PET-OMat-S (machine-learned potential) gives Si5C3 (P-43m) a GH of 123.0 GPa, a VRH-averaged elastic modulus E of 293.0 GPa, a ΔE_mix vs. Fd-3m Si and Fd-3m C of 136.5 meV/atom, a polycrystalline Poisson's ratio ν (Hill average) of 0.191, a calculated Vickers hardness (empirical relation) of 18.57 GPa and a polycrystalline longitudinal elastic wave velocity vl of 10.57 km s⁻¹.